Simulation summary

a wurtzite Al0.67Sc0.33N(0001) film sandwiched between two Al(111) electrodes under short-circuit boundary conditions (8 cation planes thick, ordered alloy with zigzag chains of the rarer cation, fcc Al strained to fit the film, abrupt single-domain model, with 1/3 H added for each outermost cation at its top interface, polarized away from the top interface) was studied in r²SCAN+rVV10 (remark: not checked against measurements; an electrode reconstructed), where its internal electric field along the film normal (positive along the polarization) equals 1.0 MV/cm. Within RPBE on r²SCAN+rVV10 geometries, a tetragonal BaTiO3(001) film (space group P4mm) between two short-circuited SrO-terminated SrRuO3(001) electrodes (21 cation planes thick, ending in TiO2, cubic perovskite SrRuO3 strained to fit the film, abrupt single-domain model) (remark: not checked against measurements; a band edge may be pinned at the Fermi level) is found to have an internal electric field along the film normal (positive along the polarization) of -2.0 MV/cm. a tetragonal PbTiO3(001) thin film (space group P4mm) with copper (001) top and bottom electrodes shorted together (17 cation planes thick, ending in PbO, fcc Cu strained to fit the film, abrupt single-domain model) was studied in PBEsol on r²SCAN+rVV10 geometries (remark: not checked against measurements; the electrode is strained by up to 8.7%; a band edge is near the Fermi level in r2SCAN+rVV10, so carriers may spill into the film), where its internal electric field along the film normal (positive along the polarization) equals -3.1 MV/cm. a tetragonal BaTiO3(001) film (space group P4mm) between two short-circuited SrO-terminated SrMoO3(001) electrodes (17 cation planes thick, ending in TiO2, cubic perovskite SrMoO3 strained to fit the film, abrupt single-domain model) was studied in PBEsol on r²SCAN+rVV10 geometries (remark: not checked against measurements; carriers spilled into the film in r2SCAN+rVV10, so barriers and fields reflect a pinned band edge, not the interface), where its internal electric field along the film normal (positive along the polarization) equals -1.3 MV/cm. wurtzite Al0.75Sc0.25N(0001) sandwiched between short-circuited Hf(0001) electrodes (8 cation planes thick, ordered alloy with zigzag chains of the rarer cation, hcp Hf strained to fit the film, single domain) was studied in PBEsol on r²SCAN+rVV10 geometries (remark: not checked against measurements; an interface reacted), where its internal electric field along the film normal (positive along the polarization) equals 4.1 MV/cm. a shorted capacitor of tetragonal (P4mm) PbTiO3 (001) between Rh(001) electrodes (17 cation planes thick, ending in TiO2, fcc Rh strained to fit the film, abrupt single-domain model) was studied in RPBE on r²SCAN+rVV10 geometries (remark: not checked against measurements; carriers spilled into the film in r2SCAN+rVV10, so barriers and fields reflect a pinned band edge, not the interface), where its internal electric field along the film normal (positive along the polarization) equals -2.7 MV/cm. a tetragonal KNbO3(001) film (space group P4mm) between two short-circuited VO2-terminated SrVO3(001) electrodes (17 cation planes thick, ending in KO, cubic perovskite SrVO3 strained to fit the film, abrupt single-domain model) was studied in LDA on r²SCAN+rVV10 geometries (remark: not checked against measurements; sensitive to the k-mesh; sensitive to spin; carriers spilled into the film in r2SCAN+rVV10, so barriers and fields reflect a pinned band edge, not the interface), where its internal electric field along the film normal (positive along the polarization) equals -0.5 MV/cm. a zero-bias MIM junction of FE Hf0.5Zr0.5O2(001) (Pca2_1) with W(110) on both sides (8 cation planes thick, ordered alloy, bcc W strained to fit the film, single domain, polarization counted from cubic fluorite, with Si in place of all the outermost cations at its top interface, polarized toward the top interface) was studied in RPBE on r²SCAN+rVV10 geometries (remark: not checked against measurements), where its internal electric field along the film normal (positive along the polarization) equals -1.5 MV/cm. Within TASK on r²SCAN+rVV10 geometries, a zero-bias MIM junction of FE HfO2(001) (Pca2_1) with Ru(0001) on both sides (8 cation planes thick, hcp Ru strained to fit the film, abrupt single-domain model, polarization counted from cubic fluorite) (remark: not checked against measurements; the electrode is strained by up to 6.4%) is found to have an internal electric field along the film normal (positive along the polarization) of 1.6 MV/cm. Within TASK on r²SCAN+rVV10 geometries, a shorted capacitor of polar (Pca21) Hf0.5Zr0.5O2 (001) between Mo(110) electrodes (8 cation planes thick, ordered alloy, bcc Mo strained to fit the film, abrupt single-domain model, polarization counted from cubic fluorite, with 1/2 O removed and 1/2 N added for each outermost cation at its top interface, polarized away from the top interface) (remark: not checked against measurements) is found to have an internal electric field along the film normal (positive along the polarization) of -0.4 MV/cm. Within RPBE on r²SCAN+rVV10 geometries, a ferroelectric o-phase (Pca21) Hf0.5Zr0.5O2 (001) layer between two grounded Ti-terminated TiN (111) contacts (6 cation planes thick, ordered alloy, rock-salt TiN strained to fit the film, abrupt single-domain model, polarization counted from cubic fluorite) (remark: not checked against measurements; the film is so thin that its interfaces distort its middle; the film became distorted at an interface) is found to have an internal electric field along the film normal (positive along the polarization) of -2.5 MV/cm. a tetragonal KNbO3(001) thin film (space group P4mm) with rhodium (001) top and bottom electrodes shorted together (17 cation planes thick, ending in KO, fcc Rh strained to fit the film, abrupt single-domain model) was studied in LDA on r²SCAN+rVV10 geometries (remark: not checked against measurements; a band edge is near the Fermi level in r2SCAN+rVV10, so carriers may spill into the film), where its internal electric field along the film normal (positive along the polarization) equals -1.8 MV/cm.